First-principles data

Task: estimate the r2SCAN+rVV10 result for the reaction Ga(CH3)3(g) → Ga(CH3)2* + CH3* (dissociative adsorption) at two bonded surface atoms (bare Si and bare Si) on otherwise H-covered Si(110) (1.25 nm² cell) (remark: the saddle may be that of another motion).
Answer: TS distance between the Ga and Si atoms that become bonded 2.66 Å, TS distance between the C and Si atoms that become bonded 3.01 Å, d(Ga–C) at the TS (bond cleaved) 2.02 Å and lower bound on the magnitude of the imaginary frequency at the transition state 36 1/cm